First-principles data

trigonal Pt3Rh2Fe (space group P3m1, trigonal)
functional: optB88-vdW
density of states within about 0.2 eV of the Fermi energy: 1.417 states/eV per atom
near-EF spin polarization: 3.30 %
highest spin moment of any atom: 2.677 μ_B